Computed values

With r2SCAN+rVV10, we obtain for Ba2BeAs2 in Ibam, No. 72 a bulk modulus of 42 GPa.